{"compound": "NiCu4La", "space_group": "Cmmm", "system": "-2% biaxial strain in the (001) plane", "method": "CHGNet 0.3.0 (machine-learned potential)", "mean atomic volume [Å³/atom]": 15.1}